DFT results

r2SCAN+rVV10 predicts that the (100) surface of NH4Sn(SO4)F (P21/c) (ending in F (out of HSF) over Sn, H, O, NHO2, HS (out of HSF) and H) has an outer atoms move out from slab middle (F) of -0.19 Å.
r2SCAN+rVV10 predicts that the (021) surface of C6H4AgN5 (P-1) (ending in 2 H (out of AgCNH2) over C2N (out of C3N2H), half a plane of N, half a plane of C, half a plane of N, CNH (out of C3N2H), AgCN (out of AgCNH2) and H) has an outer atoms move out from slab middle (H) of 0.12 Å.
r2SCAN+rVV10 gives the (0001) surface of Ba2Pt (R-3m) (ending in Ba over Pt) an outer atoms move out from slab middle (Ba) of 0.03 Å.
r2SCAN+rVV10 gives the (10-11) face of Sc2BiSb (P6_3/mmc) (outermost layer a half layer of Sb, subsurface Bi) an outer atoms move out from slab middle (Sb) of 0.06 Å.
r2SCAN+rVV10 predicts that the (0001) surface of Sr5Bi3 (P63/mcm) (ending in half a plane of Sr over Sr3Bi3) has an outer atoms move out from slab middle (Sr) of -0.12 Å.
DFT-r2SCAN predicts that the (101) face of ThCr2Si2-type BaRh2As2 (outermost layer a half layer of Ba, subsurface Rh) has an outer atoms move out from slab middle (Ba) of 0.14 Å.
DFT-r2SCAN predicts that the (110) face of Ti2Rh6B (Fm-3m) (outermost layer 2 Rh, subsurface Ti2Rh2B) has an outer atoms move out from slab middle (Rh) of -0.19 Å.
DFT-r2SCAN gives the (100) face of Y2Mo4O15 (P2_1/c) (outermost layer a half layer of O, subsurface O and MoO) an outer atoms move out from slab middle (O) of 0.25 Å.
r2SCAN+rVV10 predicts that the (10-11) face of manganese selenophosphate (MnPSe3) (R-3) (outermost layer Se, subsurface Mn, Se, Se and P) has an outer atoms move out from slab middle (Se) of 0.03 Å.
DFT-r2SCAN predicts that the (11-20) surface of AgCuGa2O4 (P-6m2) (ending in AgCuGa2O4 over AgCuGa2O4) has an outer atoms move out from slab middle (Ga) of -0.20 Å, an outer atoms move out from slab middle (Cu) of -0.10 Å, an outer atoms move out from slab middle (O) of 0.05 Å and an outer atoms move out from slab middle (Ag) of 0.01 Å.
DFT-r2SCAN gives the (011) face of strontium diazide (Sr(N3)2) (Fddd) (outermost layer N, subsurface N, N and Sr) an outer atoms move out from slab middle (N) of -0.11 Å.
r2SCAN+U predicts that the (010) face of CaLa2MoO6 (P2_1/c) (outermost layer O, subsurface O and LaO) has an outer atoms move out from slab middle (O) of -0.42 Å.
DFT-r2SCAN gives the (100) face of cubic Laves phase GdAl2 (outermost layer a half layer of Al, subsurface Gd) an outer atoms move out from slab middle (Al) of -0.14 Å.
DFT-r2SCAN predicts that the (010) face of Na2CuF4 (P2_1/c) (outermost layer F, subsurface Na) has an outer atoms move out from slab middle (F) of -0.05 Å.
r2SCAN+rVV10 gives the (110) face of vacancy-ordered double perovskite cesium hexabromotellurate (outermost layer a half layer of Br, subsurface Cs2TeBr2) an outer atoms move out from slab middle (Br) of -0.03 Å.
r2SCAN+rVV10 gives the (101) surface of Ba2ZnSe3 (Pnma) (ending in half a plane of Zn over 2 Se) an outer atoms move out from slab middle (Zn) of -0.58 Å.
DFT-r2SCAN gives the (20-1) face of FeCr2Te4 (C2/m) (outermost layer Te, subsurface Cr) an outer atoms move out from slab middle (Te) of 0.00 Å.
DFT-r2SCAN predicts that the (0001) face of D019 Ti3Ga (P6_3/mmc) (outermost layer Ti3Ga, subsurface Ti3Ga) has an outer atoms move out from slab middle (Ti) of -0.06 Å and an outer atoms move out from slab middle (Ga) of 0.01 Å.
r2SCAN+U predicts that the (001) face of ferric selenate (Fe2(SeO4)3) (P2_1/c) (outermost layer O, subsurface O and 2 O) has an outer atoms move out from slab middle (O) of 0.18 Å.
DFT-r2SCAN gives the (100) face of Zr4NiN2 (Cmcm) (outermost layer Zr4NiN2, subsurface Zr4NiN2) an outer atoms move out from slab middle (Ni) of 0.07 Å and an outer atoms move out from slab middle (N) of -0.16 Å.
DFT-r2SCAN predicts that the (100) face of AgB2S4O16 (P-1) (outermost layer O, subsurface SO2) has an outer atoms move out from slab middle (O) of -0.05 Å.
DFT-r2SCAN gives the (20-1) face of Sr2Ru2Ge2N (C2/m) (outermost layer a half layer of N, subsurface Sr) an outer atoms move out from slab middle (N) of -0.39 Å.
r2SCAN+rVV10 gives the (110) surface of AgHg2GaSe4 (I-42m) (ending in half a plane of Hg over Se) an outer atoms move out from slab middle (Hg) of -0.96 Å.
r2SCAN+rVV10 gives the (100) face of SbAsTe3 (C2/m) (outermost layer Te, subsurface AsTe) an outer atoms move out from slab middle (Te) of -0.03 Å.